DFT results

We ran r2SCAN meta-GGA on orthorhombic Zr₃Ni₄Si₄ in Immm, #71 and found that its formation energy per atom is -0.91 eV/atom.
When rhombohedral Mn₃GeO₆ in R3, #146 is calculated with r2SCAN+U, the formation energy per atom is -1.99 eV/atom.
When NiAs-type titanium arsenide is calculated with r2SCAN+rVV10, the formation energy per atom is -1.08 eV/atom.
When rhombohedral ordered Cd₀.₈Zn₀.₂Te in R3m, #160 is calculated with r2SCAN+rVV10, the formation energy per atom is -0.51 eV/atom.
When Tb5GeSi2 in Cmcm is calculated with r2SCAN meta-GGA, the formation energy per atom is -0.82 eV/atom.
We ran HSEsol on TlTmTe2 in R-3m and found that its formation energy per atom is -1.18 eV/atom.
We ran r2SCAN meta-GGA on Mn2Pt5Ga in Cmmm and found that its formation energy per atom is -0.66 eV/atom.
We ran r2SCAN meta-GGA on rhombohedral Sc₅As₄Te in R3̄m, #166 and found that its formation energy per atom is -1.57 eV/atom.
We ran r2SCAN meta-GGA on LaCuNb2O7 in P4/mmm and found that its formation energy per atom is -2.80 eV/atom.
We ran r2SCAN meta-GGA on tetragonal diplatinum silicide in I4/mmm, #139 and found that its formation energy per atom is -0.77 eV/atom. In experiments on Pt2Si (I4/mmm), the formation enthalpy is -213.4 kJ/mol.
When orthorhombic MgGaF₅ in C222₁, #20 is calculated with r2SCAN meta-GGA, the formation energy per atom is -3.29 eV/atom.
When cubic LaPdBi in F4̄3m, #216 is calculated with r2SCANh, the formation energy per atom is -1.20 eV/atom.
We ran r2SCAN meta-GGA on perovskite TmVO₃ and found that its formation energy per atom is -3.36 eV/atom.
When tetragonal NaZn₂InTe₄ in I4̄2m, #121 is calculated with r2SCAN+rVV10, the formation energy per atom is -0.57 eV/atom.
When hexagonal Ti₃TlBi₅ in P6/mmm, #191 is calculated with r2SCAN+rVV10, the formation energy per atom is -0.17 eV/atom.
We ran r2SCAN meta-GGA on cubic AuGa in Pm3̄m, #221 and found that its formation energy per atom is 0.01 eV/atom.
We ran r2SCAN meta-GGA on cubic Ti₆InSb in Pm3̄, #200 and found that its formation energy per atom is -0.32 eV/atom.
We ran r2SCAN meta-GGA on C40 tantalum disilicide in P6₄22, #181 and found that its formation energy per atom is -0.46 eV/atom. Experimentally, TaSi2 (P6422) has a formation enthalpy of -119.3 kJ/mol (hexagonal).
When hexagonal LaZnGa in P6₃/mmc, #194 is calculated with r2SCAN meta-GGA, the formation energy per atom is -0.60 eV/atom.
We ran r2SCAN meta-GGA on orthorhombic VTe₅ in Cmcm, #63 and found that its formation energy per atom is -0.21 eV/atom.
When tetragonal Na₃Sn in I4/mmm, #139 is calculated with r2SCAN meta-GGA, the formation energy per atom is -0.19 eV/atom.
We ran r2SCAN meta-GGA on eta-Mo₃Co₃C and found that its formation energy per atom is 0.00 eV/atom.
When tetragonal Sr₂Ca₂As₂O in I4/mmm, #139 is calculated with r2SCAN meta-GGA, the formation energy per atom is -1.98 eV/atom.
We ran r2SCAN+rVV10 on triclinic NaBaP₃O₉ in P1̄, #2 and found that its formation energy per atom is -2.65 eV/atom.